Calculated properties

[MACE-MPA-0 (machine-learned potential)] B1 NY, strained +3.6% in shear between [001] and [110]: strain energy E_s = 7.629 meV atom⁻¹, τ = 4.564 GPa
[DFT (PBEsol)] Cu2O2Sr (space group I41/amd, tetragonal), [001] axis strained uniaxially by +1%: strain energy E_s = 0.621 meV atom⁻¹, tension-positive uniaxial stress = 1.382 GPa
[EAM (force field)] Au2Pt (space group C2/m, monoclinic), +2.4% strain along [100], no Poisson relaxation: strain energy E_s = 7.484 meV atom⁻¹, tension-positive uniaxial stress = 5.475 GPa
[GFN1-xTB (tight binding)] zinc-blende SiGe (space group F-43m), +1% biaxial strain in the (111) plane: strain energy E_s = 2.196 meV atom⁻¹, average in-plane stress (tensile positive) = 1.512 GPa
[DFT (r2SCAN)] Rb3NbSeTe3 (space group R3m), +2.4% biaxial strain in the (0001) plane: strain energy E_s = 2.826 meV atom⁻¹, average in-plane stress (tensile positive) = 0.440 GPa
[DFT (PBEsol)] Hg4Mg2SSe5 (space group Cm, monoclinic), +0.75% isotropic strain within the (100) plane: strain energy E_s = 0.630 meV atom⁻¹, average in-plane stress (tensile positive) = 0.497 GPa
[r2SCAN+D3(BJ)] Cl6HgPt (space group C2/m, monoclinic), [001] axis strained uniaxially by -1.5%: strain energy E_s = 0.514 meV atom⁻¹, tension-positive uniaxial stress = -0.451 GPa
[SevenNet-l3i5 (machine-learned potential)] orthorhombic CaGeO3 perovskite, +1% strain along [001], no Poisson relaxation: strain energy E_s = 0.974 meV atom⁻¹, tension-positive uniaxial stress = 2.869 GPa